{"formula": "(121) inverse spinel magnesium indate surface", "sg": "Imma, #74", "xc": "r2SCAN+rVV10", "surface energy [J/m2]": 1.64}
{"formula": "rock-salt indium(II) telluride", "xc": "Meep, on r2SCAN+rVV10", "WGP extinction ratio at 193 nm [dB]": 14.1, "WGP transmittance at 193 nm [%]": 25}
{"formula": "orthorhombic LaMoO3", "sg": "Pnma, #62", "case": "temperature: 300, grain: 50", "xc": "Boltzmann equation in r2SCAN+U", "remark": "without scattering by spins", "Tr(κph)/3 at 300 K from the phonon Boltzmann equation at the r2SCAN+U level [W/(m K)]": 5.22, "lowest directional κL at 300 K (r2SCAN+U, phonon BTE) [W/(m K)]": 5.01, "lattice thermal conductivity anisotropy κ_max/κ_min at 300 K (r2SCAN+U, BTE)": 1.06, "average lattice thermal conductivity at 300 K for a grain size of 50 nm (r2SCAN+U) [W/(m K)]": 3.0}
{"formula": "orthorhombic dithallium pentasulfide", "sg": "P212121, #19", "xc": "DD-RSH-CAM with spin-orbit coupling", "calculated DD-RSH-CAM minimum direct gap minus fundamental gap [eV]": 0.11}
{"formula": "monoclinic HfNi2B2", "sg": "C2/c, #15", "xc": "r²SCAN", "K0 [GPa]": 236}
{"formula": "monoclinic Zn2V4O9", "sg": "C2/c, #15", "xc": "r2SCAN+U", "K0 [GPa]": 99}
{"formula": "orthorhombic zinc tellurite", "sg": "Pbca, #61", "xc": "Meep, on r2SCAN with the gap of HSE06", "WGP extinction ratio at 248 nm [dB]": 5.4, "WGP transmittance at 248 nm [%]": 83}
{"formula": "hexagonal perovskite Ba5Ta4O15", "xc": "r²SCAN", "shear modulus G [GPa]": 67, "elastic modulus (E) [GPa]": 171}
{"formula": "high-temperature La2WO6", "xc": "r²SCAN", "shear modulus G [GPa]": 49, "elastic modulus (E) [GPa]": 131}
{"formula": "tetragonal Pb3Ti2O7", "sg": "I4/mmm, #139", "xc": "r2SCAN with the gap of HSE06, with independent particles", "largest principal static electronic refractive index n(0)": 2.59, "oscillator energy in the single-oscillator model of refractive index dispersion [eV]": 6.3}
{"formula": "orthorhombic WMo2NiB3", "sg": "Cmcm, #63", "xc": "LDA", "calculated band gap [eV]": 0.00}
{"formula": "tetragonal Ag2BeGeS4", "sg": "I-4, #82", "xc": "G0W0@r2SCAN, with spin-orbit coupling where it matters, at 300 K", "m*_DOS (holes, G0W0) [m0]": 1.80}
{"formula": "YNiSi2", "sg": "Cmcm", "xc": "r²SCAN", "net magnetization [μB/atom]": 0.00}
{"formula": "triclinic CaTiGe2O6", "sg": "P-1, #2", "case": "no spin", "xc": "r²SCAN", "ρ_calc [g/cc]": 4.01, "cohesive energy of the solid [eV atom⁻¹]": 5.67}
{"formula": "cubic NiBe4Al", "sg": "F-43m, #216", "xc": "r²SCAN", "volume per atom [A^3/atom]": 9.0}
{"formula": "(211) cubic BaBi3 surface", "sg": "Pm-3m, #221", "xc": "r2SCAN+rVV10", "electron work function [eV]": 3.41}
{"formula": "(210) monoclinic Cu3AsSe2S2 surface", "sg": "C2, #5", "xc": "r²SCAN", "surface energy [J/m2]": 0.31}
{"formula": "RuBe4", "sg": "Cmcm", "xc": "r²SCAN", "volume per atom [A^3/atom]": 9.1}
{"formula": "orthorhombic Cu2SnTeS2", "sg": "Imm2, #44", "xc": "r²SCAN", "ρ_calc [g/cc]": 5.36, "energy relative to competing phases [meV per atom]": 48, "cohesive energy of the solid [eV atom⁻¹]": 3.52}
{"formula": "Sc5SiTe4", "sg": "I4/m", "xc": "r2SCAN+rVV10", "remark": "the magnetic order is undecided", "net magnetization [μB/atom]": 0.07}
{"formula": "monoclinic NaCa3Si2N5", "sg": "C2/c, #15", "case": "temperature: 300", "xc": "Boltzmann equation in r2SCAN", "mean relative phonon linewidth at 300 K (BTE, r2SCAN) [%]": 2.01, "Wigner coherence term as a fraction of the total lattice thermal conductivity at 300 K (r2SCAN, Boltzmann transport) [%]": 24.26}
{"formula": "orthorhombic Mo3Mn3B4", "sg": "Amm2, #38", "xc": "phonons alone in PBEsol, with the spins held in order, at 300 K", "mean free path of conduction electrons at 300 K limited by lattice vibrations alone [nm]": 5.4, "resistivity due to electron-phonon scattering at 300 K [μΩ cm]": 53.23}
{"formula": "rhombohedral HoRh3Ge7", "sg": "R-3c, #167", "xc": "r2SCAN, from the optical spectrum", "intraband plasma frequency [eV]": 2.28}
{"formula": "monoclinic Ag2CuP4O12", "sg": "C2/c, #15", "xc": "r2SCAN+U", "volume per atom [A^3/atom]": 12.8}
{"formula": "Sc4BS3", "sg": "R-3m", "case": "(01-15) surface", "xc": "r²SCAN", "electron work function [eV]": 2.89}
{"formula": "YbIn3", "sg": "Pm-3m", "xc": "r²SCAN", "shear modulus G [GPa]": 33, "elastic modulus (E) [GPa]": 82}
{"formula": "defect chalcopyrite mercury gallium telluride", "xc": "r2SCANh", "static relative permittivity": 13.2}
{"formula": "tetragonal SrAgTeF", "sg": "P4/nmm, #129", "xc": "G0W0@r2SCAN (with r2SCAN's spin-orbit coupling added)", "calculated smallest direct gap from G0W0 with spin-orbit coupling [eV]": 2.45, "calculated Eg,dir − Eg (G0W0+SOC) [eV]": 0.00}
{"formula": "ilmenite NaBiO3", "sg": "R-3", "xc": "r2SCAN's bands fitted to HSE06's (with spin-orbit coupling)", "input bandgap (HSE06+SOC) [eV]": 2.80}
{"formula": "rhombohedral Sr2PtGa", "sg": "R3m, #160", "xc": "r²SCAN", "volume per atom [A^3/atom]": 34.0}
{"formula": "monoclinic MnBO3", "sg": "C2/c, #15", "xc": "HSE06", "calculated minimum vertical gap between the valence and conduction bands [eV]": 2.69}
{"formula": "trigonal Ba4Ir2O9", "sg": "P-3m1, #164", "xc": "r²SCAN", "ρ_calc [g/cc]": 7.50, "energy relative to competing phases [meV per atom]": 25, "cohesive energy of the solid [eV atom⁻¹]": 5.27, "DOS at the Fermi level [per eV per atom]": 0.17}